## Lu7Pt16Cu8Be [Cm]
DFT (r2SCAN) results
G-modulus: 63 GPa
Young's modulus E: 167 GPa

## LiMg2Hf2TaN6 [Fddd], (103) surface
DFT (PBEsol) results
surface energy σ: 1.2 J/m²

## Y2ScInN4 [P2/c]
DFT (r2SCAN) results
total magnetic moment per atom: 0.0 Bohr magnetons per atom

## Si12B13O24N13 [P-6]
DFT (r2SCAN) results
total magnetic moment per atom: 0.0 Bohr magnetons per atom

## titanium diantimonide [I4/mcm], (211) face
DFT (r2SCAN) results
electron work function: 4.4 eV

## PdAuRe2N4 [P-3m1]
DFT (r2SCAN) results
bulk elastic modulus: 281 GPa

## Na4Li11Sr8CuSi8O32 [I-4]
the study of doping limits (r²SCAN, against HSE06's band edges) results
p-type doping limit relative to the valence band maximum: -0.97 eV
n-type dopability limit below the conduction-band minimum (CBM): 3.50 eV

## RbTiTe2 [R-3m]
r²SCAN+rVV10, for its lowest face results
specific surface energy: 0.26 J/m²
WF: 3.45 eV

## ZnIn2SiAs4 [I-4], neutral Zn vacancy
r²SCAN with the RPA's correction results
RPA-corrected zinc vacancy formation energy: 2.68 eV

## P2Te3 [P2_1/c]
r²SCAN+rVV10 results
mean atomic volume: 30 Å³ per atom

## Fe3NiAl4 [P4/mmm], (102) surface
DFT (r2SCAN) results
surface energy σ: 1.9 J/m²

## K2SrTaO4F [Cmcm]
DFT (r2SCAN) results
formation energy from the elements: -2.9 eV/atom